[hybrid DFT (HSE06)] C_2O≡Si• near the interface of SiO2 on 3C-SiC(001), 0.8 Å into the 3C-SiC from interface 1, total charge 0, reaction: Si• + H2 → Si-H + H (remark: one path at one site in one model; may include a change elsewhere in the stack; the products have a lower arrangement; this method missed its lab check): energy change from the isolated neutral dangling bond and gaseous H2 to the final state = 1.50 eV